First-principles data

YNi2SiP in #107
functional: MACE-MPA-0 (machine-learned potential)
volume per atom: 14.7 A^3/atom

SnGe3 in C2, (100) surface, 10.4 Å film, hydrogen-capped
functional: hybrid DFT (HSE06)
calculated Eg^dir: 1.420 eV

Pt12AuSb3 in #123, neutral Sb self-interstitial, pure-element reservoirs, 32-atom supercell
functional: DFT (r2SCAN)
remark: doubtful: the cell's symmetry or starting geometry may have kept it from a lower structure
ΔEf: 6.81 eV

MgSc6Cu5 in Cmmm, (010) surface, 20.8 Å film
functional: DFT-PBEsol
workfunction: 3.51 eV

delta′-dititanium nitride, Y substituting for Ti, 1-in-20 replacement
functional: vdW-DF2
density of states within about 0.4 eV of the Fermi energy: 0.580 states/eV per atom

MgLaPd2 in R-3m
functional: DFT-PBEsol
density of states within about 0.4 eV of the Fermi energy: 0.473 states/eV per atom

TaPt2 in #63
functional: PET-MAD-S 1.6 (machine-learned potential)
formation enthalpy: -0.79 eV/atom

NiAgCu4Al2 in #160, neutral Al-on-Cu antisite defect (next to 3 Ag, 6 Al, 2 Cu and 3 Ni), pure-element reservoirs, 32-atom supercell
functional: DFT (r2SCAN)
ΔEf: -0.65 eV

Ag2InBS4 in #82
functional: hybrid DFT (HSE06)
formation enthalpy: -0.44 eV/atom

Ba6Ga5O in R-3c, neutral Ba vacancy, 24-atom cell, from the pure elements
functional: hybrid DFT (HSE06)
remark: doubtful: it includes the strain energy of another functional's geometry
ΔEf: 1.11 eV

MgCd2Zn3O6 in #6, Cu substituting for Cd (site 1 of 2), 1-in-4 replacement
functional: DFT (r2SCAN)
net spin magnetisation per cell: 1 μ_B
maximum atom-resolved spin moment: 0.651 μ_B

D022 niobium trialuminide, (100) facet, d_slab = 5.7 Å
functional: vdW-DF-cx
calculated band-gap energy: 0.00 eV
observed: bulk NbAl3 (phase not stated): band gap = 0 eV (metallic, no gap)

AgNiS2 in #194, (11-20) facet, d_slab = 6.6 Å
functional: hybrid DFT (HSE06)
remark: doubtful: it includes the strain energy of another functional's geometry
surface energy per unit area: 0.35 J m-2

MoFe2B4 in #71, (001) facet, d_slab = 12.5 Å
functional: PET-OMat-S (machine-learned potential)
surface energy per unit area: 2.39 J m-2

KTaN2 in #122, (110) facet, d_slab = 4.1 Å
functional: SCAN+rVV10
ionization potential (IP): 3.82 eV

Ti2Si3C5 in Cm
functional: DFT (r2SCAN)
remark: doubtful
hole conductivity effective mass (directional harmonic mean): 1.899 m₀